HSE06+D3(BJ) predicts that AsP<sub>3</sub>Te<sub>6</sub> (space group Pm) (remark: doubtful: the cell and its end members may not have kept one structure) has an excess enthalpy over a mechanical mixture of R-3m As<sub>2</sub>Te<sub>3</sub> and R-3m P<sub>2</sub>Te<sub>3</sub> of -2.315 meV/atom.
HSE12s gives As<sub>3</sub>PTe<sub>6</sub> (space group Pm) (remark: doubtful: it includes the strain energy of another functional's geometry) an excess enthalpy over a mechanical mixture of R-3m As<sub>2</sub>Te<sub>3</sub> and R-3m P<sub>2</sub>Te<sub>3</sub> of -7.417 meV/atom.
rVV10 predicts that AsPTe<sub>3</sub> (space group P2/m) (remark: doubtful: the cell and its end members may not have kept one structure) has an excess enthalpy over a mechanical mixture of R-3m As<sub>2</sub>Te<sub>3</sub> and R-3m P<sub>2</sub>Te<sub>3</sub> of 5.438 meV/atom.